Formula; Symmetry; System; Method; Remark; Binding energy of one added Se atom [eV]
Ag4Zn3Al2; P-1; Se interstitial (Se_i); r2SCAN meta-GGA; with the framework broken; -1.94